Calculated properties

crystal & space group & theory & result \\
\hline
lithium nickel beryllium silicide (LiNiBeSi) & F$\bar{4}$3m, cubic & r2SCAN+rVV10 & crystallographic density D$_x$ 4.25 g cm⁻³; energy above the lowest-energy combination of other phases 48 meV/atom; atomization energy per atom 4.15 eV/atom; total DOS at the Fermi energy 0.23 per eV per atom \\
mercury nickel platinum oxide (HgNiPtO$_4$) & P4$_1$22, tetragonal & r2SCAN+U & crystallographic density D$_x$ 9.90 g cm⁻³; energy above the lowest-energy combination of other phases -22 meV/atom \\
SnGa$_2$Tc & Cmce & r2SCAN+rVV10 & crystallographic density D$_x$ 7.44 g cm⁻³; energy above the lowest-energy combination of other phases 258 meV/atom; atomization energy per atom 4.00 eV/atom; total DOS at the Fermi energy 0.33 per eV per atom \\
scandium titanium boride (ScTiB$_4$) & P6/mmm, hexagonal & DFT (r2SCAN) & crystallographic density D$_x$ 4.07 g cm⁻³; energy above the lowest-energy combination of other phases 2 meV/atom; atomization energy per atom 6.59 eV/atom; total DOS at the Fermi energy 0.24 per eV per atom \\
platinum telluride (Pt$_3$Te$_8$) & R$\bar{3}$, rhombohedral & r2SCAN+rVV10 & crystallographic density D$_x$ 9.66 g cm⁻³; energy above the lowest-energy combination of other phases 84 meV/atom; atomization energy per atom 3.76 eV/atom; total DOS at the Fermi energy 0.51 per eV per atom \\
Sc$_2$SbTe & R$\bar{3}$m, rhombohedral & DFT (r2SCAN) & crystallographic density D$_x$ 5.51 g cm⁻³; energy above the lowest-energy combination of other phases 34 meV/atom; atomization energy per atom 4.44 eV/atom; total DOS at the Fermi energy 0.53 per eV per atom \\
PbInSeI & R3m & r2SCAN+rVV10 & crystallographic density D$_x$ 6.38 g cm⁻³; energy above the lowest-energy combination of other phases 65 meV/atom; atomization energy per atom 3.00 eV/atom \\
Bi2HfO4S & P21/c & r2SCAN+rVV10 & crystallographic density D$_x$ 9.47 g cm⁻³; energy above the lowest-energy combination of other phases 29 meV/atom; atomization energy per atom 5.40 eV/atom \\